Ca2ZnGa7 (space group P-4m2) | r2SCAN meta-GGA | volume: 19.5 Å³ per atom
orthorhombic NbI2Cl2 (space group #71) | derived from AMSET without the carriers' screening of phonons (r2SCAN's bands fitted to HSE06's, with spin-orbit coupling), and from the phonons' Boltzmann equation (r2SCAN+rVV10) | peak figure of merit with holes at 900 K for the lattice scaled from 300 K: 0.376
hexagonal ZnMg8N6 (space group #193) | HSE06 hybrid DFT | calculated band gap: 2.20 eV
stannite CdCu2SiTe4 | r2SCAN meta-GGA | lattice thermal conductivity in its best direction at 300 K by the Boltzmann equation in r2SCAN: 5.29 W/(m K)
rhombohedral SrBa2TeO6 (space group #148) | r2SCAN meta-GGA | static dielectric constant: 16.5
rhombohedral LaKTe2 (space group #166), (10-11) slab | r2SCAN+rVV10 | surface energy: 0.56 J/m²
beta-silver gallium oxide | HSE06 hybrid DFT | formation energy: -1.24 eV per atom
orthorhombic SnIrNp (space group #38) | r2SCAN meta-GGA | depth of absorption at 30.4 nm by TDDFT: 13.3 nm | depth of absorption at 58.4 nm by TDDFT: 12.7 nm | reflectance at 30.4 nm by TDDFT: 1.36 % | reflectance at 58.4 nm by TDDFT: 3.53 %